Nb2TaC3 (space group P-62c) by r²SCAN (remark: doubtful: the cell and its end members may not have kept one structure) → mixing energy relative to TaC and NbC in the P-62m structure -16.36 meV per atom